We ran DFT-r2SCAN on Nb(Al) in corundum (Al2O3) (lowest formation energy configuration for each q) (remark: the supercell may bias an open shell's anisotropy; not checked against measurements) and found that its slope of the formation energy with tensile biaxial strain in the (001) plane (charge +1, Fermi level at the valence band top) is -173 meV/%, its slope of the formation energy with tensile strain under uniaxial stress along [100] (charge +1, Fermi level at the valence band top, minimum over orientations) is -77 meV/% and its slope of the formation energy with tensile strain under uniaxial stress along [100] (charge +1, Fermi level at the valence band top, maximum over orientations) is -44 meV/%.
When the (F(i) + H(i)) complex in alpha-quartz SiO2 in P3_221, #154 (lowest formation energy configuration for each q) is calculated with DFT-r2SCAN (remark: the supercell may bias an open shell's anisotropy; not checked against measurements), the slope of the formation energy with tensile biaxial strain in the (001) plane (charge +1, Fermi level at the valence band top) is 14 meV/%, the slope of the formation energy with tensile strain under uniaxial stress along [100] (charge +1, Fermi level at the valence band top, minimum over orientations) is -12 meV/% and the slope of the formation energy with tensile strain under uniaxial stress along [100] (charge +1, Fermi level at the valence band top, maximum over orientations) is 19 meV/%.
We ran DFT-HSE06 on C(i) in monoclinic HfO2 (lowest formation energy configuration for each q) (remark: the supercell may bias an open shell's anisotropy; not checked against measurements) and found that its slope of the formation energy with tensile biaxial strain in the (001) plane (charge +1, Fermi level at the valence band top) is -115 meV/% and its slope of the formation energy with tensile strain under uniaxial stress along [100] (charge +1, Fermi level at the valence band top) is -8 meV/%.